r2SCAN+rVV10 gives ZrO2:Ge (Pca2₁, Ge on 6.25% of cation sites) (Zr30Ge2O64 SQS supercell, one configuration, matched to the polar phase's (111) plane at -1% biaxial strain, own lowest-energy orientation) a CN_eff(Ge) of 5.4, an average bond distance of Ge to its bonded neighbors of 1.906 Å, a CN_eff(Zr) of 6.5, an average bond distance of Zr to its bonded neighbors of 2.129 Å, a CN_eff(O) of 3.2 and an average bond distance of O to its bonded neighbors of 2.109 Å.